The Sr-C pair (Sr_Zr–C_O) in monoclinic zirconium oxide (charge -1, spin 1/2, on the O site with 3 Zr at a mean 2.09 Å, about C1 symmetry, nucleus: Zr with 6 O at 2.04 to 2.32 Å and 1 C at 2.27 Å, 2.27 Å from the atom with the most spin) was studied in PBEsol on HSE06 geometries (remark: the sign means little, as η is near 1), where its ⁹¹Zr nuclear quadrupole coupling constant (NQCC) equals 29.2 MHz.
Within DD-PBE0 on HSE06 geometries, Y on Hf's site next to Zr on Hf's site in HfO2 (Pca21) (charge 0, spin 1/2, about C1 symmetry, nucleus: Zr with 7 O at 2.04 to 2.25 Å, part of the defect, 4.38 Å from the atom with the most spin) (remark: the electron may be partly the host's own; the sign means little, as η is near 1) is found to have a ⁹¹Zr nuclear quadrupole coupling constant (NQCC) of -16.8 MHz.
Ga on Hf's site next to Ta on Hf's site in HfZrO4 (Pc) (polar orthorhombic phase, Hf and Zr in alternate (001) planes, charge +1, spin 1/2, about C1 symmetry, nucleus: Zr with 7 O at 2.01 to 2.35 Å, 2.35 Å from the atom with the most spin) was studied in HSE06 (remark: a lower, rearranged state exists), where its ⁹¹Zr nuclear quadrupole coupling constant (NQCC) equals -46.7 MHz, its η_EFG equals 0.46, its ∫(ρ↑ − ρ↓) dV over the atom's Voronoi cell equals -0.008 electrons, its Ns↑ − Ns↓ in the atom's PAW sphere equals -0.001 electrons and its d contribution to the site's PAW-sphere spin magnetisation equals -0.006 electrons.
Within HSE06, C on O's site next to Zr on Al's site in α-Al2O3 (R-3c) (charge 0, spin 1/2, about C1 symmetry, nucleus: Zr with 5 O at 2.00 to 2.18 Å and 1 C at 2.04 Å, part of the defect, 2.04 Å from the atom with the most spin) is found to have a ⁹¹Zr nuclear quadrupole coupling constant (NQCC) of 19.6 MHz, a η_EFG of 0.67, a ∫(ρ↑ − ρ↓) dV over the atom's Voronoi cell of 0.081 electrons, a Ns↑ − Ns↓ in the atom's PAW sphere of 0.029 electrons, a Np↑ − Np↓ in the atom's PAW sphere of 0.014 electrons and a d contribution to the site's PAW-sphere spin magnetisation of 0.048 electrons.
The Zr-Zr pair (Zr_Si–Zr_Si) in quartz (silicon dioxide) (P3₂21, #154) (charge -1, spin 1/2, about C1 symmetry, nucleus: Zr with 4 O at 1.97 to 1.99 Å, part of the defect and with the most spin) was studied in DD-PBE0 on HSE06 geometries (remark: not checked against measurements; a lower, rearranged state exists), where its ⁹¹Zr nuclear quadrupole coupling constant (NQCC) equals 57.7 MHz.
Within PBEsol on HSE06 geometries, the vacancy-F pair (V_O–F_O) in zircon-type ZrSiO₄ (charge 0, spin 1/2, about Cs symmetry, nucleus: Zr with 7 O at 2.10 to 2.29 Å, 3.01 Å from the atom with the most spin) (remark: not checked against measurements; this charge is never the stable one) is found to have a ⁹¹Zr nuclear quadrupole coupling constant (NQCC) of -29.2 MHz.
The Zr-S pair (Zr_Al–S_N) in w-aluminium nitride (charge 0, spin 1, about C3v symmetry, nucleus: Zr with 4 N at 2.12 to 2.46 Å and 1 S at 2.43 Å, part of the defect and with the most spin) was studied in DD-PBE0 on HSE06 geometries (remark: not checked against measurements), where its ⁹¹Zr nuclear quadrupole coupling constant (NQCC) equals -8.05 MHz.